First-principles data

SevenNet-l3i5 (machine-learned potential) gives Ta3VO10 in Pm, #6 (+1.6% (001) biaxial strain) a volume of 14.0 Å³/atom.

rSCAN gives an isolated sheet of VReS2Se2 (at the lattice parameters of MoReS2Se2) a calculated band gap of 1.14 eV.

DFT (LDA) gives TaAl5 in R-3c (+0.75% uniaxial strain along [0001]) a density of states within about 0.4 eV of the Fermi level of 0.279 states/eV per atom and a uniaxial stress, positive in tension of 1.821 GPa.

MACE-MPA-0 (machine-learned potential) predicts that scandium tantalate (ScTaO4) in P2_1, #4 has a bulk modulus of 203 GPa.